First-principles data

Ta2WN3 (tantalum tungsten nitride) (P-6m2) by GGA-PBEsol -> C33 767.4 GPa, C44 180.6 GPa, polycrystalline Poisson's ratio ν (Hill average) 0.264, longitudinal acoustic velocity (polycrystalline average) 6.485 km s⁻¹, transverse acoustic velocity v_T in polycrystalline form 3.671 km s⁻¹, Debye temperature (elastic) 556.3 K
IrPt4Pd3 (I4/mmm) by GGA-PBEsol -> C33 341.3 GPa, C44 105.3 GPa, polycrystalline Poisson's ratio ν (Hill average) 0.352, longitudinal acoustic velocity (polycrystalline average) 4.582 km s⁻¹, transverse acoustic velocity v_T in polycrystalline form 2.189 km s⁻¹, Debye temperature (elastic) 299.3 K
InSnCrF6 (P3) by r2SCAN+rVV10 (remark: doubtful) -> C33 23.66 GPa, C44 17.17 GPa, largest atomic spin magnetic moment 2.865 μB, polycrystalline Poisson's ratio ν (Hill average) 0.285
intermetallic NbNiAl2 (I-4m2) by GGA-PBEsol -> C33 199.5 GPa, C44 50.97 GPa, polycrystalline Poisson's ratio ν (Hill average) 0.355
intermetallic Ca4Ag2AuBi (R-3m) by HSE06 -> C33 48.45 GPa, C44 19.32 GPa, polycrystalline Poisson's ratio ν (Hill average) 0.292, longitudinal acoustic velocity (polycrystalline average) 3.189 km s⁻¹, transverse acoustic velocity v_T in polycrystalline form 1.728 km s⁻¹, Debye temperature (elastic) 191.8 K
Hf2Zr2NbN5 (I4mm) by GGA-PBEsol -> C33 609.4 GPa, C44 117.0 GPa, polycrystalline Poisson's ratio ν (Hill average) 0.256, longitudinal acoustic velocity (polycrystalline average) 7.019 km s⁻¹, transverse acoustic velocity v_T in polycrystalline form 4.017 km s⁻¹, Debye temperature (elastic) 590.7 K
Sc4InBiN2 (scandium indium bismuth nitride) (P-6m2) by GGA-PBEsol -> C33 198.5 GPa, C44 56.63 GPa, polycrystalline Poisson's ratio ν (Hill average) 0.249, longitudinal acoustic velocity (polycrystalline average) 5.479 km s⁻¹, transverse acoustic velocity v_T in polycrystalline form 3.168 km s⁻¹, Debye temperature (elastic) 407.2 K
V8Co (I4/mmm) by GGA-PBEsol -> C33 305.2 GPa, C44 39.03 GPa, polycrystalline Poisson's ratio ν (Hill average) 0.379, longitudinal acoustic velocity (polycrystalline average) 6.408 km s⁻¹, transverse acoustic velocity v_T in polycrystalline form 2.828 km s⁻¹, Debye temperature (elastic) 409.5 K
intermetallic CuAg3Al3 (R3) by GGA-PBEsol -> C33 193.2 GPa, C44 28.30 GPa, ω_max(Γ) of the simulation cell 290.8 1/cm, formation energy referenced to the R3 phases of Ag4Al3 and Cu4Al3 16.69 meV atom⁻¹, polycrystalline Poisson's ratio ν (Hill average) 0.365, longitudinal acoustic velocity (polycrystalline average) 4.615 km s⁻¹
ordered Ba0.75Sr0.25Si2 (P-3m1) by r²SCAN -> C33 84.81 GPa, C44 49.99 GPa, formation energy referenced to the P-3m1 phases of BaSi2 and SrSi2 4.040 meV atom⁻¹, polycrystalline Poisson's ratio ν (Hill average) 0.206, longitudinal acoustic velocity (polycrystalline average) 5.301 km s⁻¹, transverse acoustic velocity v_T in polycrystalline form 3.227 km s⁻¹
VMo2CrN4 (vanadium molybdenum chromium nitride) (P-6m2) by GGA-PBEsol -> C33 857.3 GPa, C44 263.6 GPa, polycrystalline Poisson's ratio ν (Hill average) 0.228, longitudinal acoustic velocity (polycrystalline average) 9.328 km s⁻¹, transverse acoustic velocity v_T in polycrystalline form 5.539 km s⁻¹, Debye temperature (elastic) 880.1 K
intermetallic Ru5Pt4 (I4/mmm) by GGA-PBEsol -> C33 512.2 GPa, C44 211.8 GPa, polycrystalline Poisson's ratio ν (Hill average) 0.261, longitudinal acoustic velocity (polycrystalline average) 5.742 km s⁻¹, transverse acoustic velocity v_T in polycrystalline form 3.264 km s⁻¹, Debye temperature (elastic) 447.8 K